Computed values

hexagonal BaSb (P-62m, No. 189) by HSE06 hybrid DFT → calculated lowest direct bandgap 1.184 eV
tetragonal ordered Rb<sub>0.5</sub>K<sub>0.5</sub>LiSe (P4mm, No. 99), on the lattice of RbKLi2S2 by HSE06 hybrid DFT → calculated lowest direct bandgap 3.960 eV
cubic Li<sub>2</sub>BeSi (F-43m, No. 216) by PBE0 → calculated lowest direct bandgap 1.995 eV
orthorhombic Rb<sub>2</sub>CdI<sub>3</sub>Cl (Immm, No. 71), on the lattice of Rb2MgI3Cl by DD-r²SCANH → calculated lowest direct bandgap 4.196 eV
tetragonal ScGaAlN<sub>3</sub> (I4mm, No. 107), -1.6% uniaxial strain along [001] by HSE06 hybrid DFT → calculated lowest direct bandgap 1.972 eV
orthorhombic SiSe<sub>2</sub> (silicon(IV) selenide) (Fdd2, No. 43), on the lattice of GeSe2 by HSE06 hybrid DFT → calculated lowest direct bandgap 3.050 eV
monoclinic KTlTeSe<sub>4</sub> (Cm, No. 8), +2.4% biaxial strain in the (001) plane by HSE06 hybrid DFT → calculated lowest direct bandgap 1.575 eV
trigonal Ga<sub>2</sub>Al<sub>4</sub>P<sub>3</sub>As<sub>3</sub> (P3m1, No. 156) by HISS → calculated lowest direct bandgap 2.574 eV
orthorhombic ordered Ga<sub>0.5</sub>Al<sub>0.5</sub>As (Pmm2, No. 25) by DD-PBE0 → calculated lowest direct bandgap 1.611 eV
rhombohedral RbLaIn<sub>2</sub>Cl<sub>6</sub> (R3, No. 146) by mBEEF → calculated lowest direct bandgap 3.108 eV
rhombohedral BaTa<sub>2</sub>As<sub>2</sub>O<sub>11</sub> (R-3m, No. 166), +1.2% biaxial strain in the (11-20) plane by r²SCAN+SOC → calculated lowest direct bandgap 3.209 eV
Be2SSe (I-42d) by HSE06 hybrid DFT → calculated lowest direct bandgap 3.718 eV